Calculated properties

When a dilute Y solute in rock-salt CNb (Fm3̄m) is calculated with r2SCAN meta-GGA, the heat of solution of Y on Nb's site is -0.62 eV, the heat of solution of Y on Nb's site at saturation is 0.62 eV, the change of volume by one atom of Y on Nb's site is 6.9 Å³ and the binding energy of Y on Nb's site with a vacancy is 0.20 eV.